DFT results

When interstitial Zn in alpha-TeO2 in P41212 is calculated with r²SCAN with HSE06 band edges (remark: a lower state may be missing; the host's gap may be too narrow; the carriers probably lie mostly on the host's atoms), the (0/-2) level relative to the valence band maximum is 3.03 eV and the (0/-2) level's depth below the conduction band minimum is 1.14 eV.